Within PET-MAD-S 1.6 (machine-learned potential), V₃WAs₄ in P3̄m1 is found to have an average volume per atom of 15.2 A^3/atom.

Within GFN1-xTB (tight binding), ordered Si₀.₅Ge₀.₅ in P3̄m1 is found to have a modulus of rigidity (Hill average) of 37.25 GPa, a Young's modulus (Voigt–Reuss–Hill average) of 96.39 GPa, a c11 of 133.6 GPa, a c12 of 56.05 GPa, a c13 of 42.51 GPa and a c33 of 152.0 GPa.